Simulation summary

[r2SCAN meta-GGA] Cu2NiSiS4 (Fmm2): largest on-site spin moment (sphere-integrated) = 1.28 Bohr magnetons
[r2SCAN meta-GGA] La2Ni4Al5 (Fmmm): ⟨V_Bader⟩(La) = 21.9 Å3, ⟨V_Bader⟩(Ni) = 22.5 Å3, ⟨V_Bader⟩(Al) = 11.7 Å3
[r²SCAN + spin-orbit coupling] Ba3Se2S (P-3m1): spin-orbit split-off energy = 0.34 eV, valence-band spin splitting = 0.00 meV, linear spin-splitting coefficient for holes = 0.00 eV Å, CB spin splitting = 0.00 meV, conduction-band spin-splitting coefficient α = 0.00 eV Å
[r²SCAN+rVV10] Sr4P3 (I-43d): mean atoms-in-molecules (AIM) charge on Sr = 1.39 e, mean atoms-in-molecules (AIM) charge on P = -1.85 e